Calculated properties

HSE06-D3(BJ)//r2SCAN+rVV10 run on amorphous SiO2 with 4.1 OH per nm², reaction O-H* + SiMe4 → O-SiMe3* + CH4 (first ligand exchange), 1.45 nm² cell (remark: r2SCAN+rVV10 missed its lab check on barriers; one patch of a glass that a learned potential made; the reference surface relaxed to a lower form) finished: forward barrier from the adsorbed state = 1.71 eV, saddle-point energy relative to the reactant asymptote = 0.99 eV, reverse barrier height measured from the adsorbed product state = 2.78 eV, overall ΔE‡ including the desorption step (greatest rise from any state to any that follows it) = 1.71 eV
ωB97M-V//r2SCAN+rVV10 run on bare monoclinic HfO₂(-111), reaction SiMe2(NMe2)2 → SiMe2(NMe2)* + NMe2* (dissociative adsorption), A = 1.31 nm² per surface cell (remark: r2SCAN+rVV10 missed its lab check on barriers) finished: Ea (relative to the adsorbed state) = 0.48 eV, reverse activation barrier Ea(rev) = 0.50 eV, overall activation energy, largest rise from any state to a later one = 0.48 eV
r2SCAN+rVV10 run on clean Si(111)-2×2 with adatoms, reaction GeH3Cl(g) → GeH3* + Cl* (dissociative adsorption; GeH3 goes to the Si rest atom and Cl to the Si adatom) at an adatom and the nearest rest atom (bare Si and bare Si), 1.54 nm² cell (remark: this method missed its lab check on barriers) finished: Ea (relative to the adsorbed state) = 0.42 eV, ΔETS with reactants at infinite separation as reference = 0.09 eV, reverse activation barrier Ea(rev) = 2.60 eV, overall activation energy, largest rise from any state to a later one = 0.42 eV
rev-vdW-DF2//r2SCAN+rVV10 run on β-Si₃N₄(0001) surface with 6.0 Si-H and 6.0 NH groups per nm², etch step (*N)2(*NH)SiH + H2O(g) → (*N)2(*NH)Si(OH) + H2(g) (H2O replacing H), simulation cell of 1.50 nm² (remark: r2SCAN+rVV10 missed its lab check on barriers) finished: forward barrier from the adsorbed state = 1.67 eV, saddle-point energy relative to the separated-reactant asymptote = 1.30 eV, activation energy of the reverse reaction starting from the adsorbed products = 2.36 eV, effective activation energy Ea,eff (largest rise from any state to any subsequent state, desorption included) = 1.67 eV